With mBEEF, we obtain for the (100) surface of Nb2Pd (Fmmm) (3.6 Å film) an average DOS within approximately ±0.2 eV of the Fermi level of 1.238 states/eV per atom. Calculations on tetragonal Hf3Ge2(101) surface (P4/mbm) (d_slab = 9.7 Å) with MS1 yield an average DOS within approximately ±0.2 eV of the Fermi level of 0.804 states/eV per atom.